Compound; Symmetry; Case; Theory; Offset of the smallest direct gap above the band gap in G0W0 starting from r2SCAN [eV]
As1 La3 S3; C2, #5; start: r²SCAN; G0W0 from r²SCAN; 0.05